{"compound": "rhombohedral Ir2Ge3", "space_group": "R-3c", "method": "DFT (r2SCAN)", "V/N [Å³ per atom]": 18}
{"compound": "hexagonal LiN2", "space_group": "P63/mmc", "method": "rev-vdW-DF2", "magnetic moment per atom [μB/atom]": 0.0}
{"compound": "Ti2SnO6", "space_group": "P42/mnm", "method": "r2SCAN+rVV10", "remark": "without LO-TO splitting", "highest phonon wavenumber at q = 0 (without LO–TO splitting) [cm^-1]": 801}
{"compound": "perovskite SrBiO3", "method": "a photodiode's simulation (drift-diffusion, with HSE06's gap and AMSET on r2SCAN's bands)", "bandwidth (BW) as a photodiode [GHz]": 8.87, "efficiency-bandwidth product [GHz]": 8.87, "J_sat [A/cm²]": 1308.2, "quantum efficiency at a wavelength of 580 nm [%]": 100}
{"compound": "hexagonal Gd3CdAlS7", "space_group": "P63", "method": "DFT (r2SCAN)", "remark": "without scattering by spins", "aa component of the lattice thermal conductivity tensor at 300 K (BTE with r2SCAN force constants) [W m⁻¹ K⁻¹]": 1.25, "lattice thermal cond. κ_latt ∥ b (T = 300 K, r2SCAN, Boltzmann eq.) [W m⁻¹ K⁻¹]": 1.25, "c-axis κ_lat at 300 K from first-principles Boltzmann transport (r²SCAN) [W m⁻¹ K⁻¹]": 1.85, "isotopically pure average lattice thermal conductivity at 300 K (r2SCAN, BTE) [W m⁻¹ K⁻¹]": 1.47, "largest eigenvalue of κ_lat (r2SCAN, phonon BTE, T = 300 K) [W m⁻¹ K⁻¹]": 1.85}
{"compound": "cubic Sm2Mn2O7", "space_group": "Fd-3m", "method": "DFT (r2SCAN)", "remark": "4f moments left out", "magnetic moment per atom [μB/atom]": 0.5}
{"compound": "orthorhombic silicon diselenide", "space_group": "Fdd2", "method": "Meep, on r2SCAN with the gap of HSE06", "efficiency η of a metalens zone (λ = 633 nm) [%]": 60.5}
{"compound": "orthorhombic Tb(CN2)F", "space_group": "Cmcm", "method": "Meep, on r2SCAN with the gap of HSE06", "248 nm extinction ratio as a wire-grid polarizer [dB]": 0.7, "transmission of the wire grid at 248 nm [%]": 98}
{"compound": "palmierite-type barium phosphate", "method": "r2SCAN+rVV10", "G [GPa]": 42, "modulus of elasticity [GPa]": 108}
{"compound": "tetragonal Ti2NbBi", "space_group": "P4/mmm", "method": "DFT (r2SCAN)", "mean imaginary relative permittivity ε″ due to interband transitions in the 800–2500 nm range": 34.7, "mean absorption cross section per unit volume of a small sphere in water at wavelengths from 700 to 1350 nm [μm² per μm³]": 4.05, "mean absorption cross section per unit volume of a small sphere in water at wavelengths from 400 to 700 nm [μm² per μm³]": 11.2}
{"compound": "rhombohedral Cd3In2S6", "space_group": "R3", "method": "r2SCAN+rVV10", "magnetic moment per atom [μB/atom]": 0.0}
{"compound": "Mg2TaN3", "space_group": "Cmc21", "system": "temperature: 300, mass of: Ta, mass: 24.3", "method": "Boltzmann equation in r2SCAN, with Ta's mass set to 24.3", "Tr(κ_ph)/3 at T = 300 K from the phonon Boltzmann equation at the r2SCAN level, with one atomic species assigned a different mass [W m⁻¹ K⁻¹]": 49.33, "lattice thermal conductivity along the most conductive direction at 300 K (BTE, r2SCAN, atomic mass of one element changed) [W m⁻¹ K⁻¹]": 56.91, "κ_lat along the lowest-conductivity axis (T = 300 K, BTE, r²SCAN, mass of one atomic species changed) [W m⁻¹ K⁻¹]": 43.44, "κ_L,max/κ_L,min at 300 K (r²SCAN, BTE, mass of one element modified)": 1.31, "r2SCAN BTE isotope-pure κ_ph at T = 300 K, averaged over directions, with one element assigned a different mass [W m⁻¹ K⁻¹]": 52.63, "mean fractional linewidth ⟨Γ/ω⟩ at T = 300 K from the phonon BTE (r2SCAN, one element assigned a different mass) [%]": 0.55}
{"compound": "cubic In4Sb3P", "space_group": "P-43m", "method": "r2SCAN+rVV10", "largest eigenvalue of κ_lat (r2SCAN, phonon BTE, T = 300 K) [W m⁻¹ K⁻¹]": 10.31}
{"compound": "Ni2FeSbO6", "space_group": "R3", "method": "r2SCAN+U", "G [GPa]": 87, "modulus of elasticity [GPa]": 227}
{"compound": "trigonal Nd3Bi2Se", "space_group": "P-3m1", "method": "r2SCAN+rVV10", "bulk modulus B_0 [GPa]": 64}
{"compound": "orthorhombic ZnAl2GeN4", "space_group": "Pmn21", "system": "temperature: 300", "method": "Boltzmann equation in r2SCAN", "BTE-calculated mean phonon thermal conductivity κ_ph at 300 K using the r²SCAN functional [W m⁻¹ K⁻¹]": 71.15, "smallest principal value of the lattice thermal conductivity tensor at 300 K calculated with the r²SCAN functional [W m⁻¹ K⁻¹]": 64.16, "ratio of largest to smallest principal lattice thermal conductivity at 300 K from the phonon Boltzmann equation at the r²SCAN level": 1.17, "r2SCAN Boltzmann-equation mean phonon linewidth relative to frequency at 300 K [%]": 0.44, "off-diagonal share of the lattice thermal conductivity at 300 K from r2SCAN Boltzmann transport [%]": 0.23}
{"compound": "triclinic Ti2V2O7(001)", "space_group": "P-1", "method": "DFT (r2SCAN)", "specific surface energy [J m-2]": 1.2}
{"compound": "triclinic Ba2Cu7(AsO4)6", "space_group": "P-1", "method": "Boltzmann equation in the hybrid HSE06", "relative coherence contribution to the lattice thermal conductivity at 300 K (BTE, HSE06) [%]": 26.39, "phonon ⟨Γ/ω⟩ at 300 K (HSE06, BTE) [%]": 2.90}
{"compound": "rhombohedral Sb4Se3", "space_group": "R-3m", "method": "r2SCAN+rVV10, with independent particles", "optical constant k of the film at 193 nm": 1.56, "Re(ñ) of the film at 193 nm": 0.86}
{"compound": "orthorhombic Cu2ZnSiTe2Se2", "space_group": "Fmm2", "method": "perturbation theory (r2SCAN)", "high-frequency dielectric constant ε_∞ used in the AMSET calculation": 9.9}
{"compound": "orthorhombic Ho2Pt8B", "space_group": "Amm2", "method": "DFT (r2SCAN)", "enthalpy of formation [eV per atom]": -0.8}
{"compound": "trigonal Ga2Al4O9", "space_group": "P-3c1", "method": "DFT (r2SCAN)", "G [GPa]": 140, "modulus of elasticity [GPa]": 354}
{"compound": "monoclinic Mg2VCl6", "space_group": "C2/m", "method": "r2SCAN+U+rVV10", "enthalpy of formation [eV per atom]": -2.0}
{"compound": "hexagonal NaSc2S3(0001)", "space_group": "P63/mmc", "method": "DFT (r2SCAN)", "specific surface energy [J m-2]": 0.6}
{"compound": "orthorhombic HfTa2C3", "space_group": "Immm", "method": "the Boltzmann equation for a metal (on r2SCAN's electron-phonon coupling, with PBEsol's spin-orbit correction)", "conduction-electron mean free path at 300 K calculated with r2SCAN plus any correction for spin-orbit interaction [nm]": 5.2, "phonon-limited electrical resistivity at 300 K [μΩ·cm]": 18.95, "ρ(300 K) for 8 nm × 8 nm wire (r2SCAN, SOC-corrected where applicable) [μΩ·cm]": 24.2, "electron Drude lifetime τ_D at T = 300 K from r2SCAN, with spin–orbit correction if any [fs]": 5.6, "maximum-to-minimum directional resistivity ratio from r2SCAN with any spin-orbit coupling correction": 1.16, "phonon-limited resistivity at 300 K along the most conductive direction (r2SCAN, with any spin-orbit correction) [μΩ·cm]": 17.74}
{"compound": "Cu7S4", "space_group": "Pnma", "method": "DFT (r2SCAN)", "bulk modulus B_0 [GPa]": 90}
{"compound": "SrIrIn4", "space_group": "Pmma", "method": "DFT (r2SCAN)", "magnetic moment per atom [μB/atom]": 0.0}
{"compound": "rhombohedral Pd6Te(0001)", "space_group": "R-3m", "method": "DFT (r2SCAN)", "specific surface energy [J m-2]": 1.0}
{"compound": "orthorhombic Dy11Ni4In9(010)", "space_group": "Cmmm", "system": "non-spin-polarized", "method": "DFT (r2SCAN)", "specific surface energy [J m-2]": 1.3}
{"compound": "TaVB3", "space_group": "Cmcm", "system": "(170) surface", "method": "DFT (r2SCAN)", "specific surface energy [J m-2]": 2.7}
{"compound": "α-tin monosulfide", "method": "r2SCAN+rVV10", "κ_lat along the highest-conductivity axis (T = 300 K, r2SCAN+rVV10) [W m⁻¹ K⁻¹]": 4.2}
{"compound": "YVFe11", "space_group": "Imm2", "method": "r2SCAN+DMFT at 600 K with a fixed double counting, paramagnetic, with an assumed rate for phonons", "DMFT-calculated specific electrical resistance at 600 K [μΩ·cm]": 92}